Computed values

Q: What does DFT-PBEsol give for ordered Na0.5Li0.5Se in P-6m2?
A: The calculated band gap is 0.0 eV.